First-principles data

DFT-PBEsol run on ordered NbW0.5Mo0.5S4 in P3m1 finished: theoretical band gap = 0.0 eV
PBE+D3(BJ) run on ordered WSe1.5Te0.5 in P3m1 finished: theoretical band gap = 0.7 eV